DFT results

formula & space group & case & theory & remark & result \\
\hline
MoPt3Se8 & C2/m, No. 12 & - & r2SCAN+rVV10 & - & unit cell dimension a 22.44 Å; lattice parameter b 3.647 Å; cell length c 6.494 Å; mass density 8.533 g/cc; mean distance to the closest neighbouring atom 2.520 Å; β (conventional cell) 106.0 deg \\
AuNi4 & Immm & - & r2SCAN & - & ΔHf 0.09 eV atom⁻¹ \\
TaGe & Immm, No. 71 & - & PBEsol & - & polycrystalline shear wave velocity 2.549 km/s; elastic Debye temperature θD 328.9 K \\
IrCoAl2 & P4/mmm & +2% biaxial strain in the (001) plane & r2SCAN & - & calculated bandgap energy 0.00 eV \\
Fr3RbAg4 & Pmmm, No. 47 & - & r2SCAN & - & elastic Debye temperature θD 94.64 K \\
Mo5V3 & Cmmm, No. 65 & - & r2SCAN & - & DOS near EF (about ±0.2 eV) 0.512 states/eV per atom \\
CaAl2Sb & P4/mmm & - & HSE06 & - & calculated bandgap energy 0.00 eV \\
NiAgCu2Al6 & P3m1 & - & HSE03+SOC & - & volume 15.2 A^3/atom \\
BaBiCuTe3 & Cmcm, No. 63 & - & HSE06 & - & calculated minimum direct band gap 1.593 eV \\
SrPdCu4 & P-6m2, No. 187 & -1.5% biaxial strain in the (0001) plane & r2SCAN & doubtful: the k-mesh, or the interpolation on it, may be too coarse & DOS near EF (about ±0.2 eV) 0.272 states/eV per atom \\
BaRh2B2 & I4/mmm, No. 139 & - & LDA & - & DOS near EF (about ±0.2 eV) 0.248 states/eV per atom \\
Hf9Pd11 & I4/m, No. 87 & at 4 GPa & r2SCAN+rVV10 & - & calculated bandgap energy 0.00 eV \\